compound	space group	system	method	remark	result
monoclinic hafnia	P2_1/c, no. 14	(F(O) + Sc(Hf)) complex, charge +1, spin 1/2, on the O site with 3 Hf at a mean 2.08 Å, about C1 symmetry, nucleus: O with 1 Sc at 2.16 Å and 2 Hf at 2.17 to 2.23 Å, with the most spin	r2SCAN on HSE06 geometries	in a test radical the isotropic part was over 25% off the all-electron value	¹⁷O Fermi contact term -76.7 MHz; ¹⁷O anisotropic hfi parameter (A∥ − a)/2 -99.3 MHz
alpha-aluminum oxide	-	(F(O) + Ga(Al)) complex, charge 0, spin 1/2, about C1 symmetry, nucleus: O with 3 Al at 1.82 to 1.94 Å and 1 Ga at 1.93 Å, 1.93 Å from the atom with the most spin	PBEsol on HSE06 geometries	this charge is never the stable one	¹⁷O Fermi contact term -103 MHz; ¹⁷O anisotropic hfi parameter (A∥ − a)/2 -13.0 MHz; quadrupolar coupling constant χ of oxygen-17 2.32 MHz; net spin within the atom's Voronoi cell 0.088 electrons